Calculated properties

compound	space group	functional	remark	E_mix (ref. In3GaN4 and In3GaAs4, both Pm) [meV per atom]
monoclinic In6Ga2As7N	#6	DFT-PBEsol	doubtful: the cell and its end members may not have kept one structure	93.32